Relaxed structures from a DFT study of interstitial O near the interface of SiO2 on the polar faces of 4H-SiC

They can include metastable forms and reference structures, such as a clean host or a free molecule. Learned potentials proposed many of the starting structures, and made any amorphous part.

A periodic cell (C91H8O64Si120), relaxed in r2SCAN:
283
Lattice="11.0972 0 0 -0.4268 11.089 0 -0.8096 0.6209 25.9901" pbc="T T T"
C 4.045 4.652 0.489
C 4.913 1.648 0.632
C 3.154 7.643 0.615
C 10.828 0.126 0.746
C 7.939 1.056 0.722
C 1.865 2.399 0.737
C 0.954 5.317 0.712
C 6.142 6.878 0.689
C 8.259 9.04 0.692
C 2.298 10.577 0.742
C 9.992 3.066 0.769
C 7.013 3.904 0.767
C 9.166 6.08 0.802
C 0.166 8.305 0.79
C 5.284 9.831 0.774
Si 3.606 2.917 1.211
Si 2.737 5.871 1.154
Si 6.575 2.188 1.336
Si 5.72 5.145 1.283
Si 7.837 7.334 1.341
Si 4.861 8.099 1.321
Si 1.879 8.835 1.329
Si 7.015 10.335 1.257
Si 1.435 0.678 1.356
Si 0.585 3.595 1.364
Si 8.718 4.331 1.377
Si -0.242 6.601 1.421
Si 9.965 9.514 1.364
Si 4.013 11.059 1.35
Si 9.611 1.379 1.478
C 3.596 2.924 3.137
C 2.733 5.865 3.11
C 1.438 0.688 3.234
C 6.571 2.163 3.224
C 0.596 3.628 3.243
C 5.71 5.126 3.185
C 7.86 7.331 3.224
C 4.864 8.086 3.206
C 1.889 8.824 3.219
C 9.983 9.536 3.247
C 7.017 10.323 3.181
C 4.011 11.056 3.234
C 9.576 1.402 3.314
C 8.715 4.37 3.251
C -0.238 6.588 3.275
Si 3.148 1.211 3.822
Si 5.286 3.4 3.828
Si 2.315 4.151 3.802
Si 7.42 5.607 3.845
Si 4.431 6.356 3.815
Si 1.479 7.092 3.839
Si 6.578 8.582 3.827
Si 6.155 0.439 3.85
Si 0.181 1.917 3.901
Si 8.275 2.646 3.879
Si 10.424 4.862 3.878
Si 9.566 7.819 3.878
Si 3.592 9.319 3.853
Si 0.602 10.046 3.864
Si 8.709 10.765 3.888
C 3.127 1.226 5.713
C 5.286 3.391 5.731
C 2.31 4.165 5.713
C 7.426 5.604 5.739
C 4.441 6.359 5.724
C 1.478 7.101 5.736
C 6.586 8.567 5.73
C 6.154 0.418 5.753
C 0.158 1.927 5.774
C 8.266 2.643 5.76
C 10.418 4.871 5.758
C 9.574 7.822 5.763
C 3.603 9.318 5.755
C 0.61 10.054 5.761
C 8.709 10.765 5.772
Si 3.979 11.08 6.305
Si 1.433 0.705 6.381
Si 9.544 1.41 6.384
Si 6.557 2.143 6.373
Si 3.572 2.94 6.365
Si 0.611 3.655 6.37
Si 8.708 4.369 6.368
Si 5.715 5.116 6.354
Si 2.745 5.877 6.378
Si -0.227 6.595 6.366
Si 7.861 7.329 6.364
Si 4.89 8.078 6.373
Si 1.9 8.822 6.382
Si 10.005 9.545 6.391
Si 7.008 10.268 6.399
C 4.14 0.24 8.126
C 8.715 4.353 8.247
C 5.725 5.084 8.24
C -0.212 6.597 8.244
C 7.882 7.314 8.245
C 1.356 0.739 8.268
C 9.516 1.401 8.259
C 6.537 2.106 8.256
C 3.539 3.014 8.26
C 0.608 3.662 8.251
C 2.747 5.905 8.281
C 4.936 8 8.274
C 1.925 8.835 8.273
C 10.047 9.537 8.277
C 7.103 10.223 8.293
Si 6.985 3.832 8.841
Si 9.174 6.101 8.835
Si 7.833 0.891 8.935
Si 4.785 1.804 8.901
Si 1.866 2.446 8.916
Si 10.015 3.108 8.852
Si 4.008 4.673 8.919
Si 1.05 5.37 8.912
Si 6.198 6.761 8.901
Si 3.21 7.607 8.937
Si 0.224 8.307 8.904
Si 8.378 9.014 8.915
Si 2.176 10.605 8.877
Si 10.373 11.29 8.91
Si 5.613 9.5 9.103
O 4.537 10.662 9.05
C 10.054 3.082 10.716
C 6.996 3.821 10.693
C 9.183 6.1 10.685
C 7.876 0.888 10.848
C 4.869 1.656 10.836
C 1.905 2.412 10.825
C 4.045 4.611 10.829
C 1.064 5.34 10.824
C 6.199 6.781 10.806
C 3.228 7.57 10.844
C 0.224 8.287 10.796
C 8.349 9.015 10.817
C 2.332 10.53 10.766
C -0.666 11.268 10.805
C 5.446 9.651 10.974
Si 8.739 4.338 11.117
Si 1.483 0.675 11.409
Si 6.601 2.138 11.45
Si 5.785 5.058 11.41
Si -0.239 6.554 11.409
Si 7.91 7.273 11.415
Si 1.925 8.804 11.418
Si 10.05 9.53 11.416
Si 4.075 10.953 11.4
Si 9.59 1.413 11.467
Si 3.601 2.895 11.503
Si 0.607 3.618 11.461
Si 2.777 5.842 11.469
Si 7.094 10.239 11.524
Si 4.946 7.988 11.551
C 8.748 4.324 12.841
C 1.492 0.666 13.266
C 5.827 5.055 13.295
C -0.268 6.522 13.313
C 7.921 7.253 13.315
C 1.902 8.789 13.295
C 10.042 9.546 13.287
C 6.627 2.154 13.388
C 0.576 3.616 13.416
C 2.797 5.846 13.376
C 7.067 10.263 13.397
C 4.044 10.957 13.369
C 9.601 1.44 13.45
C 3.592 2.907 13.465
C 4.942 8.012 13.474
Si 7.648 5.419 13.824
Si 3.188 1.123 13.949
Si 8.365 2.861 13.896
Si 10.207 4.779 13.866
Si 1.439 7.066 13.907
Si 9.619 7.802 13.874
Si 0.643 10.034 13.896
Si 6.181 0.406 13.974
Si 0.246 1.864 14.002
Si 5.357 3.385 13.977
Si 4.565 6.266 13.966
Si 6.689 8.505 14.016
Si 3.578 9.202 14.044
Si 8.765 10.768 13.978
Si 2.257 4.18 14.053
C 8.731 4.388 15.167
H 1.278 7.152 15.354
O 9.573 7.934 15.507
O 0.696 10.202 15.542
O 6.038 0.421 15.591
O 2.988 1.004 15.586
O 5.514 3.579 15.614
O 4.794 6.114 15.593
O 7.028 8.547 15.646
O 8.789 10.511 15.61
O 0.459 1.652 15.664
O 2.003 4.462 15.671
O 3.332 8.935 15.665
Si 1.563 0.535 16.226
Si 8.529 8.998 16.169
H 8.713 4.427 16.253
Si 5.189 4.86 16.551
H 10.41 1.73 17.105
Si 2.405 5.107 17.112
O 2.459 6.724 17.108
Si 3.085 8.227 17.12
Si 6.217 0.739 17.151
O 7.45 1.772 17.306
O 3.878 4.523 17.436
O 6.279 5.234 17.678
O 8.793 8.952 17.736
O 4.887 1.453 17.762
O 4.549 8.165 17.793
O 1.252 11.491 17.828
O 6.079 10.399 17.875
O 10.016 1.512 17.961
O 2.088 9.079 18.074
O 1.496 4.558 18.334
Si 8.604 2.139 18.381
O 8.725 3.76 18.519
Si 5.585 9.054 18.641
O 8.952 6.466 18.704
Si 1.481 10.307 18.941
Si 8.402 7.973 18.957
O 6.79 8.057 19.046
Si 4.553 2.199 19.166
O 2.989 2.581 19.302
Si 5.886 5.016 19.276
O 5.483 3.465 19.456
Si 8.705 5.062 19.487
O 0.058 10.013 19.64
Si 1.877 3.686 19.662
H 4.839 5.924 19.738
O 8.143 1.441 19.77
O 4.858 9.531 19.989
O 0.524 2.977 20.207
O 7.235 5.215 20.15
O 2.504 10.639 20.176
O 4.965 1.137 20.304
O 9.055 8.565 20.298
O 9.807 4.859 20.643
Si 4.056 10.737 20.679
Si 10.091 9.691 20.814
O 2.422 4.647 20.88
Si 8.654 1.159 21.271
Si -0.522 3.589 21.298
O 9.242 10.98 21.3
O 9.508 2.468 21.723
O 1.037 6.699 21.748
O -0.219 9.043 22.075
O 7.337 0.923 22.205
Si 1.637 5.248 22.172
O 4.514 10.643 22.232
O 0.401 4.214 22.5
Si 0.188 7.646 22.751
Si 5.607 11.523 23.063
O 9.95 6.814 23.192
O 2.519 5.519 23.502
O 5.196 1.576 23.809
O 1.134 7.919 24.043
O 8.812 4.478 24.086
O 4.107 3.716 24.217
O 9.741 2.048 24.307
O 5.069 6.007 24.299
O 3.923 8.2 24.26
O 6.663 8.263 24.267
O 2.365 10.13 24.319
O 8.694 10.388 24.32
O 6.146 10.673 24.316
O -0.019 11.259 24.319
O 2.604 1.601 24.353
Si 9.572 5.894 24.459
Si 3.669 5.191 24.597
Si 4.061 2.217 24.736
Si 5.307 7.53 24.81
Si 2.427 8.576 24.756
Si 7.302 9.684 24.829
Si 1.481 11.337 24.889
Si 9.612 11.642 24.873
Si 8.774 3.14 25.032
O 7.418 2.162 25.312
O -0.112 5.679 25.272
O 8.531 6.781 25.343
H 0.971 3.033 25.632
H 6.234 4.512 25.662
H -0.663 8.88 25.684
H 4.441 10.463 25.671

A periodic cell (C91H8O64Si120, charge +1, net moment 1 μB), relaxed in r2SCAN:
283
Lattice="11.0972 0 0 -0.4268 11.089 0 -0.8096 0.6209 25.9901" pbc="T T T"
C 4.064 4.635 0.469
C 4.925 1.631 0.604
C 3.172 7.614 0.593
C 10.838 0.096 0.718
C 7.96 1.03 0.689
C 1.88 2.377 0.715
C 7.038 3.89 0.733
C 0.971 5.292 0.705
C 6.166 6.851 0.659
C 8.283 9.004 0.657
C 5.302 9.804 0.738
C 2.312 10.549 0.711
C 10.013 3.041 0.761
C 9.185 6.053 0.794
C 0.177 8.273 0.764
Si 2.754 5.846 1.139
Si 3.622 2.903 1.176
Si 7.042 10.303 1.202
Si 1.443 0.65 1.313
Si 6.597 2.176 1.282
Si 5.74 5.123 1.258
Si 7.856 7.307 1.32
Si 4.883 8.068 1.28
Si 1.887 8.804 1.288
Si 9.98 9.485 1.338
Si 4.029 11.033 1.302
Si 0.604 3.569 1.356
Si 8.739 4.306 1.365
Si -0.225 6.574 1.412
Si 9.628 1.353 1.461
C 3.618 2.912 3.1
C 2.75 5.838 3.107
C 7.052 10.289 3.12
C 1.442 0.657 3.191
C 6.6 2.162 3.169
C 0.619 3.6 3.243
C 8.736 4.348 3.245
C 5.73 5.102 3.17
C 7.876 7.308 3.211
C 4.887 8.05 3.166
C 1.89 8.79 3.179
C 9.999 9.509 3.229
C 4.032 11.028 3.197
C 9.595 1.379 3.304
C -0.223 6.561 3.271
Si 6.22 0.432 3.733
Si 3.144 1.206 3.729
Si 5.308 3.377 3.803
Si 2.34 4.122 3.799
Si 7.438 5.585 3.835
Si 4.45 6.328 3.799
Si 1.494 7.062 3.828
Si 6.593 8.561 3.795
Si 3.595 9.256 3.767
Si 0.616 10.018 3.837
Si 0.203 1.887 3.892
Si 8.296 2.627 3.866
Si 10.445 4.834 3.875
Si 9.581 7.794 3.866
Si 8.728 10.74 3.866
C 6.233 0.421 5.595
C 3.129 1.207 5.598
C 5.311 3.368 5.722
C 2.35 4.117 5.729
C 7.441 5.588 5.735
C 4.457 6.34 5.718
C 1.494 7.072 5.737
C 6.589 8.559 5.71
C 3.598 9.262 5.662
C 0.62 10.023 5.746
C 0.197 1.886 5.78
C 8.288 2.623 5.761
C 10.445 4.84 5.762
C 9.584 7.8 5.757
C 8.72 10.745 5.762
Si 4.034 11.029 5.869
Si 4.889 8.069 6.347
Si 1.488 0.658 6.366
Si 9.573 1.388 6.376
Si 6.571 2.12 6.363
Si 3.62 2.871 6.37
Si 0.644 3.619 6.374
Si 8.727 4.353 6.365
Si 5.729 5.101 6.352
Si 2.764 5.84 6.374
Si -0.217 6.571 6.362
Si 7.864 7.32 6.35
Si 1.905 8.802 6.365
Si 10.008 9.525 6.382
Si 7.004 10.271 6.359
O 4.564 0.326 7.422
C 8.732 4.355 8.25
C 5.725 5.105 8.247
C -0.213 6.578 8.246
C 7.858 7.334 8.236
C 1.511 0.663 8.287
C 9.577 1.388 8.259
C 6.57 2.116 8.282
C 3.626 2.867 8.308
C 0.65 3.619 8.262
C 2.759 5.841 8.283
C 4.879 8.073 8.267
C 1.913 8.801 8.279
C 10.011 9.538 8.277
C 6.985 10.288 8.283
C 4.042 11.046 8.714
Si 9.162 6.112 8.833
Si 7.87 0.921 8.939
Si 1.922 2.4 8.947
Si 10.043 3.105 8.86
Si 7 3.855 8.852
Si 4.03 4.607 8.932
Si 1.054 5.342 8.918
Si 6.165 6.822 8.896
Si 3.186 7.56 8.934
Si 0.192 8.293 8.907
Si 8.295 9.047 8.905
Si -0.66 11.268 8.912
Si 5.359 9.713 9.044
Si 2.259 10.482 9.034
Si 4.909 1.736 9.139
C 10.053 3.102 10.726
C 6.988 3.857 10.711
C 9.161 6.128 10.686
C 4.035 4.621 10.849
C 1.051 5.349 10.833
C 6.163 6.837 10.801
C 3.191 7.576 10.847
C 0.196 8.302 10.803
C 8.296 9.056 10.807
C -0.662 11.284 10.811
C 7.875 0.932 10.858
C 1.917 2.416 10.862
C 5.321 9.776 10.913
C 2.312 10.523 10.892
C 4.895 1.708 11.018
Si 8.735 4.364 11.13
Si 5.77 5.1 11.421
Si -0.259 6.567 11.419
Si 7.881 7.308 11.411
Si 10.017 9.553 11.419
Si 1.462 0.698 11.464
Si 9.59 1.438 11.482
Si 6.628 2.192 11.536
Si 0.604 3.631 11.483
Si 2.759 5.85 11.485
Si 4.896 8.049 11.523
Si 1.89 8.79 11.478
Si 7.038 10.293 11.495
Si 3.594 2.935 11.583
Si 4.025 11.021 11.566
C 8.742 4.345 12.856
C 1.477 0.69 13.312
C 5.817 5.088 13.304
C -0.285 6.545 13.32
C 7.901 7.281 13.307
C 1.875 8.797 13.344
C 10.019 9.569 13.289
C 0.565 3.637 13.437
C 2.78 5.866 13.392
C 7.027 10.288 13.373
C 9.591 1.462 13.462
C 6.639 2.19 13.457
C 3.577 2.941 13.53
C 4.917 8.056 13.453
C 4.02 10.987 13.464
Si 7.641 5.448 13.832
Si 8.369 2.895 13.937
Si 10.198 4.808 13.883
Si 1.416 7.074 13.941
Si 9.597 7.826 13.878
Si 0.615 10.055 13.931
Si 6.177 0.436 14.025
Si 3.162 1.161 14.023
Si 0.226 1.89 14.037
Si 5.354 3.426 14.023
Si 4.55 6.3 13.97
Si 6.665 8.531 14.005
Si 8.737 10.788 13.973
Si 2.239 4.21 14.093
Si 3.554 9.219 14.089
C 8.733 4.431 15.185
H 1.246 7.137 15.387
O 9.542 7.958 15.507
O 6.051 0.416 15.632
O 2.953 1.034 15.648
O 5.522 3.641 15.648
O 4.782 6.167 15.596
O 6.994 8.568 15.633
O 0.66 10.227 15.574
O 8.743 10.527 15.601
O 0.431 1.679 15.694
O 1.967 4.501 15.699
O 3.316 8.943 15.696
Si 8.492 9.015 16.173
Si 1.523 0.557 16.273
H 8.718 4.479 16.27
Si 5.176 4.925 16.578
H 10.413 1.793 17.137
Si 2.38 5.139 17.143
O 2.428 6.755 17.139
Si 6.225 0.746 17.192
Si 3.074 8.247 17.161
O 7.452 1.786 17.322
O 3.861 4.57 17.445
O 6.26 5.3 17.707
O 8.753 8.965 17.738
O 4.889 1.458 17.784
O 4.545 8.174 17.811
O 1.642 0.427 17.868
O 6.086 10.405 17.91
O 10.014 1.541 17.981
O 2.092 9.118 18.104
Si 8.6 2.164 18.399
O 1.477 4.572 18.356
O 8.711 3.786 18.525
O 8.942 6.488 18.715
Si 5.572 9.064 18.672
Si 8.383 7.99 18.973
Si 1.467 10.332 18.978
O 6.772 8.065 19.082
Si 4.553 2.217 19.182
O 2.988 2.597 19.297
Si 5.88 5.045 19.307
O 5.483 3.488 19.45
Si 8.701 5.083 19.5
Si 1.873 3.691 19.675
O 0.044 10.014 19.657
O 8.138 1.458 19.782
H 4.83 5.936 19.788
O 4.822 9.549 20.002
O 0.524 2.979 20.223
O 7.235 5.232 20.173
O 2.482 10.676 20.212
O 4.957 1.161 20.328
O 9.035 8.589 20.309
O 9.815 4.875 20.644
Si 4.039 10.762 20.7
Si 10.079 9.703 20.832
O 2.429 4.651 20.886
Si 8.657 1.176 21.28
Si -0.522 3.605 21.306
O 9.248 11.003 21.316
O 9.499 2.491 21.731
O 1.037 6.708 21.734
O -0.233 9.046 22.087
O 7.344 0.928 22.213
Si 1.639 5.262 22.169
O 4.511 10.655 22.247
O 0.402 4.23 22.507
Si 0.184 7.644 22.742
Si 5.621 11.519 23.067
O 9.954 6.803 23.187
O 2.524 5.544 23.495
O 5.229 1.577 23.825
O 1.132 7.907 24.037
O 8.833 4.458 24.076
O 4.074 3.698 24.181
O 3.938 8.165 24.239
O 6.681 8.235 24.228
O 2.615 1.569 24.322
O 9.781 2.032 24.291
O 5.09 5.974 24.275
O 2.391 10.101 24.297
O 8.707 10.365 24.286
O 6.16 10.648 24.307
O -0.006 11.22 24.295
Si 9.587 5.876 24.448
Si 3.677 5.181 24.571
Si 4.06 2.204 24.71
Si 2.442 8.545 24.73
Si 5.33 7.499 24.776
Si 7.322 9.652 24.794
Si 9.627 11.615 24.842
Si 1.496 11.303 24.854
Si 8.807 3.118 25.014
O 7.458 2.132 25.288
O -0.099 5.659 25.268
O 8.542 6.756 25.337
H 0.978 3.023 25.61
H 6.272 4.525 25.629
H 4.453 10.431 25.635
H -0.667 8.837 25.66

A periodic cell (C91H8O64Si120, charge +1, net moment 1 μB), relaxed in r2SCAN:
283
Lattice="11.0972 0 0 -0.4268 11.089 0 -0.8096 0.6209 25.9901" pbc="T T T"
C 4.043 4.631 0.48
C 4.908 1.626 0.624
C 3.15 7.615 0.602
C 10.82 0.101 0.735
C 7.935 1.032 0.72
C 1.862 2.376 0.727
C 0.949 5.294 0.706
C 6.142 6.85 0.675
C 8.25 9.018 0.686
C 2.292 10.55 0.728
C 9.989 3.041 0.768
C 7.009 3.877 0.766
C 9.159 6.054 0.798
C 0.151 8.277 0.771
C 5.28 9.806 0.762
Si 2.733 5.845 1.142
Si 3.604 2.898 1.194
Si 7.009 10.313 1.247
Si 1.427 0.652 1.333
Si 6.57 2.163 1.329
Si 5.717 5.121 1.273
Si 7.831 7.311 1.332
Si 4.861 8.069 1.295
Si 1.864 8.805 1.297
Si 4.008 11.034 1.326
Si 0.583 3.571 1.357
Si 8.715 4.306 1.373
Si -0.251 6.575 1.411
Si 9.956 9.49 1.351
Si 9.608 1.355 1.472
C 3.599 2.903 3.123
C 2.731 5.835 3.107
C 1.428 0.661 3.215
C 6.567 2.139 3.228
C 0.598 3.602 3.242
C 5.709 5.102 3.182
C 7.853 7.31 3.222
C 4.865 8.052 3.18
C 1.867 8.787 3.187
C 9.972 9.513 3.24
C 7.007 10.303 3.183
C 4.001 11.024 3.221
C 9.572 1.379 3.313
C 8.712 4.345 3.252
C -0.248 6.561 3.269
Si 6.147 0.42 3.838
Si 3.133 1.196 3.773
Si 5.287 3.38 3.824
Si 2.32 4.12 3.799
Si 7.419 5.586 3.842
Si 4.43 6.33 3.805
Si 1.47 7.055 3.82
Si 6.571 8.561 3.819
Si 3.572 9.261 3.782
Si 0.592 10.018 3.842
Si 0.178 1.892 3.891
Si 8.273 2.623 3.878
Si 10.423 4.833 3.873
Si 9.56 7.795 3.871
Si 8.702 10.744 3.885
C 3.116 1.2 5.661
C 5.295 3.377 5.736
C 2.333 4.117 5.725
C 7.429 5.59 5.741
C 4.443 6.342 5.722
C 1.469 7.05 5.723
C 6.575 8.56 5.73
C 3.566 9.244 5.664
C 0.599 10.023 5.748
C 6.109 0.401 5.785
C 0.165 1.9 5.772
C 8.266 2.62 5.766
C 10.426 4.838 5.757
C 9.569 7.8 5.76
C 8.696 10.752 5.774
Si 3.916 10.992 6.076
Si 1.869 8.766 6.346
Si 1.431 0.674 6.361
Si 9.552 1.394 6.381
Si 6.557 2.143 6.393
Si 3.605 2.884 6.37
Si 0.628 3.625 6.371
Si 8.714 4.354 6.368
Si 5.72 5.11 6.358
Si 2.753 5.838 6.371
Si -0.236 6.564 6.36
Si 7.854 7.32 6.361
Si 4.875 8.069 6.355
Si 9.99 9.525 6.388
Si 6.996 10.262 6.41
O 3.425 10.865 7.744
C 8.751 4.371 8.249
C 5.732 5.118 8.248
C -0.216 6.568 8.24
C 7.868 7.333 8.244
C 1.418 0.688 8.27
C 9.57 1.405 8.259
C 6.63 2.178 8.28
C 3.629 2.864 8.29
C 0.657 3.627 8.255
C 2.767 5.847 8.276
C 4.889 8.094 8.269
C 1.875 8.751 8.256
C 10.03 9.53 8.278
C 7.088 10.274 8.307
C 4.424 11.136 8.678
Si 9.17 6.113 8.836
Si 7.893 0.933 8.945
Si 1.917 2.402 8.937
Si 10.051 3.115 8.86
Si 7.032 3.896 8.857
Si 4.038 4.617 8.925
Si 1.061 5.347 8.914
Si 6.172 6.833 8.9
Si 3.198 7.571 8.928
Si 0.182 8.269 8.903
Si 8.342 9.035 8.92
Si 2.117 10.463 8.878
Si -0.7 11.275 8.914
Si 4.983 1.816 9.083
Si 5.479 9.705 9.054
C 10.071 3.103 10.723
C 7.013 3.866 10.711
C 9.183 6.128 10.688
C 2.362 10.538 10.744
C 1.934 2.421 10.84
C 4.056 4.622 10.837
C 1.071 5.351 10.825
C 6.187 6.835 10.801
C 3.221 7.577 10.832
C 0.217 8.3 10.793
C 8.329 9.048 10.817
C -0.65 11.281 10.806
C 7.897 0.931 10.859
C 5.378 9.762 10.919
C 4.925 1.712 10.967
Si 8.759 4.367 11.133
Si 1.494 0.693 11.412
Si 5.793 5.101 11.418
Si -0.237 6.567 11.416
Si 7.906 7.304 11.415
Si 1.924 8.801 11.42
Si 10.041 9.548 11.42
Si 9.611 1.437 11.481
Si 6.654 2.193 11.521
Si 0.624 3.632 11.473
Si 2.782 5.854 11.473
Si 4.931 8.049 11.52
Si 7.074 10.284 11.504
Si 4.065 11.013 11.482
Si 3.617 2.932 11.556
C 8.765 4.346 12.856
C 1.509 0.683 13.266
C 5.838 5.088 13.299
C -0.26 6.545 13.315
C 7.925 7.278 13.31
C 1.907 8.814 13.29
C 10.044 9.567 13.286
C 6.658 2.19 13.44
C 0.59 3.636 13.421
C 2.804 5.869 13.377
C 4.943 8.055 13.447
C 7.059 10.289 13.379
C 4.042 10.988 13.403
C 9.615 1.461 13.456
C 3.601 2.938 13.502
Si 7.663 5.446 13.832
Si 8.392 2.892 13.931
Si 10.224 4.805 13.879
Si 1.446 7.089 13.909
Si 9.622 7.824 13.877
Si 0.645 10.055 13.899
Si 6.193 0.434 13.998
Si 3.19 1.154 13.983
Si 0.257 1.883 14.008
Si 5.373 3.423 14.008
Si 4.573 6.302 13.962
Si 6.69 8.532 14.006
Si 8.765 10.787 13.974
Si 2.262 4.21 14.074
Si 3.579 9.225 14.055
C 8.756 4.425 15.183
H 1.286 7.186 15.354
O 9.568 7.956 15.506
O 0.696 10.221 15.542
O 6.039 0.422 15.606
O 2.983 1.023 15.61
O 5.53 3.635 15.635
O 4.799 6.165 15.588
O 7.02 8.569 15.633
O 8.776 10.527 15.602
O 0.463 1.669 15.663
O 1.987 4.5 15.68
O 3.329 8.949 15.665
Si 1.555 0.55 16.243
Si 8.519 9.015 16.171
H 8.741 4.47 16.269
Si 5.188 4.919 16.566
H 10.413 1.77 17.119
Si 2.394 5.14 17.126
O 2.441 6.755 17.111
Si 3.083 8.25 17.13
Si 6.223 0.746 17.168
O 7.455 1.782 17.305
O 3.872 4.568 17.434
O 6.272 5.291 17.696
O 8.777 8.962 17.736
O 4.891 1.458 17.769
O 4.55 8.179 17.789
O 1.232 11.51 17.841
O 6.09 10.405 17.884
O 10.016 1.53 17.967
O 2.093 9.113 18.076
O 1.489 4.578 18.341
Si 8.601 2.153 18.387
O 8.714 3.775 18.52
Si 5.582 9.065 18.649
O 8.947 6.478 18.705
Si 8.393 7.982 18.961
Si 1.474 10.326 18.955
O 6.781 8.065 19.058
Si 4.555 2.215 19.169
O 2.991 2.599 19.287
Si 5.884 5.04 19.294
O 5.487 3.484 19.44
Si 8.703 5.074 19.492
O 0.053 10.016 19.647
Si 1.876 3.695 19.663
O 8.14 1.447 19.771
H 4.834 5.935 19.771
O 4.84 9.549 19.985
O 0.525 2.981 20.205
O 7.236 5.228 20.164
O 2.493 10.665 20.188
O 4.96 1.158 20.315
O 9.046 8.576 20.3
O 9.812 4.867 20.641
Si 4.047 10.757 20.682
Si 10.085 9.696 20.82
O 2.425 4.65 20.882
Si 8.654 1.165 21.272
Si -0.522 3.594 21.295
O 9.243 10.989 21.307
O 9.505 2.476 21.722
O 1.028 6.698 21.741
O -0.232 9.039 22.081
O 7.34 0.923 22.21
Si 1.633 5.251 22.169
O 4.51 10.649 22.233
O 0.4 4.215 22.501
Si 0.173 7.637 22.745
Si 5.611 11.518 23.061
O 9.939 6.8 23.189
O 2.515 5.527 23.5
O 5.208 1.572 23.816
O 1.118 7.902 24.042
O 8.806 4.457 24.085
O 4.079 3.696 24.204
O 2.603 1.574 24.342
O 9.737 2.026 24.3
O 5.074 5.977 24.292
O 3.92 8.169 24.251
O 6.661 8.242 24.256
O 2.368 10.104 24.31
O 8.69 10.361 24.314
O 6.142 10.657 24.312
O -0.024 11.234 24.309
Si 9.564 5.875 24.451
Si 3.665 5.176 24.583
Si 4.055 2.199 24.724
Si 2.423 8.548 24.739
Si 5.309 7.502 24.794
Si 7.296 9.663 24.818
Si 1.478 11.309 24.87
Si 9.607 11.618 24.859
Si 8.772 3.117 25.026
O 7.419 2.137 25.314
O -0.12 5.655 25.269
O 8.521 6.756 25.34
H 0.968 3.016 25.622
H 6.231 4.483 25.661
H -0.693 8.847 25.667
H 4.444 10.442 25.658
